Simulation summary

A Zn interstitial (Zn$_{i}$) in ordered Sc$_{0.125}$Al$_{0.875}$N (space group Cm) (ordered alloy) was studied in r²SCAN with HSE06 band edges (remark: a lower state may be missing), where its zero-phonon energy for hole capture at a centre of charge 0 equals 3.58 eV, its lattice relaxation energy for hole capture by the 0 charge state equals 0.89 eV, its ⟨ħω⟩ (h⁺ capture, initial q = 0) equals 69 meV, its Huang–Rhys factor S (lower bound, hole capture, q = 0) equals 13.0, its classical barrier ΔE$_b$ for non-radiative hole capture in the 0 charge state equals 2.02 eV and its PL band width W(300 K) for hole capture by the 0 state equals 0.63 eV.
Within LDA, Pb-substituted rutile TiO$_2$ (8-f.u. supercell, 1 Pb_Ti, 1 oxygen vacancy) (most stable configuration found, fully relaxed cell, monoclinic Cm, parent rutile axes with a ≤ b, monodomain, constant strain, T = 0 K) (remark: the same calculation in r2SCAN+rVV10 missed its lab check; the rutile cell is partly reconstructed; the cell is polar, so this may be a frozen ferroelectric's response; undoped rutile TiO2 comes out much too soft) is found to have an ε$_r$ along c between E = −1 and +1 MV/cm of 60.2, a ΔP$_c$ at 1 MV/cm (E ∥ c, stiffer sense) of 5.10 μC cm⁻², a U$_{stored}$ (1 MV/cm, E ∥ c, stiffer polarity) of 2.50 J/cm³, a field-induced polarisation along c at 1 MV/cm, softer sense of 5.39 μC cm⁻² and a dielectric energy storage density at 1 MV/cm along the more polarizable of the +c and −c directions of 2.69 J/cm³.
The F–vacancy pair moving on the O sublattice in monoclinic gallia (path: the lowest for long-range travel along one line, charge +3) was studied in HSE06 (remark: the pair may not be bound; a rival form or path lies close; not checked against measurements), where its lowest principal value of the migration dipole tensor, P$_{saddle}$ − ⟨P$_{ground}$⟩ with the ground state averaged over its orientations (positive when it dilates the lattice) equals -11.4 eV, its second-largest eigenvalue of the migration dipole tensor P$_{sad}$ − ⟨P$_{gs}$⟩, ground state averaged over its orientations, positive sign for dilation equals 1.5 eV and its max. principal value of the migration dipole tensor, transition state minus orientational average of the ground state (> 0 for expansion) equals 3.8 eV.
near-interface V_S, amorphous SiO$_2$ on 1L MoS$_2$ (distance to interface 1 = 1.5 Å, in 1L-MoS$_2$) was studied in HISS (remark: one site in one model; shallow levels aren't counted; a nearby site is lower; a lower state of another sort isn't counted; includes a wider rearrangement of the stack; a broken-symmetry spin state), where its thermodynamically stable charge state for a Fermi energy at the VBM of single-layer MoS$_2$ equals 0.00 e and its most stable charge state for E$_F$ at the CBM of single-layer MoS$_2$ equals -2 e.
An O atom (bonded to 3 In and 1 Zn at 2.00 to 2.44 Å) in amorphous phase of In-Ga-Zn-O with 2:1:1 cation stoichiometry (defect-free, melt-quenched sample 4) was studied in r²SCAN with semicore states (remark: such values missed their lab check; a learned potential made the glass), where its C_Q(¹⁷O) equals -2.54 MHz.
An In atom (bonded to 4 O and 1 H; to 4 O without the defect; 2.31 Å from the defect) at interstitial H (charge -1; as H on metal; nearest metals Zn at 1.6 Å, In at 2.1 Å, In at 2.3 Å, Zn at 2.6 Å and Zn at 3.1 Å) in amorphous In-Zn oxide (In:Zn = 1:1) was studied in LAK on r²SCAN geometries (remark: such values missed their lab check, which had only other elements; a learned potential made the glass; usually not the lowest form at this charge; includes a lasting rearrangement of the glass), where its quadrupole coupling constant C_Q of ¹¹⁵In equals 222 MHz.
a freestanding (001)-oriented Hf$_{0.5}$Zr$_{0.5}$O$_2$ thin film 6 cation layers thick, cut from the ferroelectric orthorhombic Pca2_1 phase (polar axis: c, cation order: alternating Hf/Zr planes, substitution: 2 F for one O, substitutions per face: 2 per 26 Å² cell, face labels: by as-cut polarization) was studied in r²SCAN+rVV10 (remark: not checked against measurements; the film left that phase as it relaxed, and what it became depends on the search), where its area-normalized excess energy ΔE/2A (average of both faces, relative to the crystal and free HF and H$_2$O at 0 K) equals -1.424 J m⁻², its formation energy relative to bulk monoclinic P21/c and gas-phase HF and H$_2$O at 0 K equals -352.5 meV per cation and its electron potential energy in vacuum outside the positive polar surface minus that outside the negative one equals 0.00 eV.
Within B3LYP-D4/C-PCM, the third saddle point on the path by which HF cleaves the Si–N bond of the silicon nitride model compound Si(NH$_2$)$_2$F-NHSiH$_3$ in water (4 further explicit waters, etchant at 1 mol/L, associative path; at this point: 2 H transfers) is found to have a Si–N distance to the leaving group of 1.822 Å and an absolute value of the imaginary frequency of 1022 cm^-1.
Within r²SCAN+rVV10, a freestanding (101)-oriented tetragonal ZrO$_2$ (P42/nmc) thin film with a thickness of 6 cation layers (hkl for a 3.6 × 3.6 × 5.2 Å cell, adsorbate-free, 1 Zr → Sr substitution + 1 O vacancy per 45 Å² cell, Sr in cation layer 1 from the surface) (remark: not checked against measurements) is found to have a dopant formation energy with rock-salt SrO as source and monoclinic ZrO$_2$ as sink of -1.722 eV per Sr and a Δ(E$_{vac}$,near − E$_{vac}$,far) on doping (faces near to and far from the dopants) of -0.79 eV.
Within PBEsol ΔSCF on r²SCAN+rVV10 geometries, a Si atom (bonded to C and 3 Cl, and to O of the surface) of intact adsorbed SiMeCl3 on amorphous Al$_2$O$_3$ with 7.2 OH groups/nm² (θ = 0.90 nm⁻²) (remark: not checked against measurements; one small patch, and a learned potential made the glass; the surface is metastable, as it has a lower form; at best metastable, as a reacted form is lower; a bond of the surface opens) is found to have a core-level Si 2p3/2 binding-energy shift (relative to Si bonded to C and 3 Cl in gaseous SiMeCl3) of -1.42 eV.
the reaction MoI* + H* → Mo* + HI* on Si-terminated hexagonal MoSi2(10-11) was studied in harmonic transition-state theory on optB88-vdW//rev-vdW-DF2 (remark: the same calculation in rev-vdW-DF2 missed its lab check on barriers), where its log10 of the forward rate constant in s⁻¹ at 200 °C, per site at unit coverages equals -11.7, its log10 of the forward rate constant in s⁻¹ at 300 °C, per site at unit coverages equals -7.2, its log10 of the forward rate constant in s⁻¹ at 400 °C, per site at unit coverages equals -4.0 and its log10(k$_{rev}$/s⁻¹) at 300 °C, per site at unit coverages equals 11.2.
Within r²SCAN, Hf2Hg (space group I4/mmm) (r2SCAN structure) (remark: the lattice has imaginary phonons at 295 K in one or more functionals) is found to have an average Fermi velocity of 4.80 ×10⁵ m/s.